First-principles data

crystal  case  method  remark  adsorbate formation energy averaged over the layer, 0.6 nm⁻², with chemical potentials set by Rh(s), CH4(g) and H2(g) [eV]  adsorbate formation energy averaged over the layer, 1.1 nm⁻², with chemical potentials set by Rh(s), CH4(g) and H2(g) [eV]  adsorbate formation energy averaged over the layer, 1.7 nm⁻², with chemical potentials set by Rh(s), CH4(g) and H2(g) [eV]  adsorbate formation energy averaged over the layer, 2.8 nm⁻², with chemical potentials set by Rh(s), CH4(g) and H2(g) [eV]  adsorbate formation energy averaged over the layer, 3.3 nm⁻², with chemical potentials set by Rh(s), CH4(g) and H2(g) [eV]  adsorbate formation energy averaged over the layer, 3.9 nm⁻², with chemical potentials set by Rh(s), CH4(g) and H2(g) [eV]
an adlayer of RhCp on Rh(100)  1.82 nm² cell  RPBE//rev-vdW-DF2  not checked against measurements  6.27  5.65  6.14  5.85  6.26  6.49